crystal & space group & case & method & remark & result \\
\hline
HfO2 & Pca21 & vacancy of O next to a vacancy of O, charge +1, spin 1/2, on the O site with 3 Hf at a mean 2.10 Å and the O site with 4 Hf at a mean 2.18 Å, about C1 symmetry & PBEsol on HSE06 geometries & the electron may be partly the host's own & total spin population on the Hf atoms 0.68 electrons; total spin population on the O atoms 0.32 electrons \\
ordered Hf$_{0.5}$Zr$_{0.5}$O$_{2}$ & Pc & N at an interstitial site, polar orthorhombic phase, Hf and Zr in alternate (001) planes, charge -2, spin 1/2, about C1 symmetry & HSE06 hybrid DFT & this charge is never the stable one & total spin population on the Hf atoms 0.05 electrons; total spin population on the N atoms 0.65 electrons; total spin population on the O atoms 0.30 electrons; total spin population on the Zr atoms 0.00 electrons \\
hafnium orthosilicate (HfSiO$_{4}$) & I4$_{1}$/amd & Hf vacancy, charge +1, spin 1/2, about C1 symmetry & r²SCAN on HSE06 geometries & the state is in doubt & total spin population on the Hf atoms -0.01 electrons; total spin population on the O atoms 1.02 electrons; total spin population on the Si atoms -0.01 electrons \\
quartz (silicon dioxide) & P3$_{2}$21 & vacancy–Hf defect pair (V$_\text{O}$–Hf$_\text{Si}$), charge +1, spin 1/2, about C1 symmetry & r²SCAN on HSE06 geometries & this charge is never the stable one & total spin population on the Hf atoms 0.28 electrons; total spin population on the O atoms 0.28 electrons; total spin population on the Si atoms 0.44 electrons \\